{"formula": "θ-CuAl2 with Mn substituted on Al sites at the (112)[1-10] symmetric tilt grain boundary", "case": "solute on the Al site 1.8 Å away from the interface plane, boundary area of 0.83 nm² per solute atom", "xc": "r2SCAN", "remark": "not checked against measurements", "ΔE_seg from a substitutional site in bulk CuAl2 (negative = attractive) [eV]": -0.17}